First-principles data

Q: What does r²SCAN give for a Ga atom (bonded to 5 O; 3.68 Å from the defect) at an O vacancy holding two H (charge 0; as two H on metals; the missing O was bonded to 3 Zn; nearest metals Zn at 1.6 Å, Zn at 2.1 Å, Zn at 2.3 Å, Zn at 3.1 Å and In at 3.7 Å) in amorphous InGaZnO4 (cooled at 270 K/ps) (remark: such values missed their lab check; a learned potential made the glass)?
A: The gallium-71 quadrupolar coupling C_Q is 24.9 MHz and the electric field gradient asymmetry parameter is 0.84.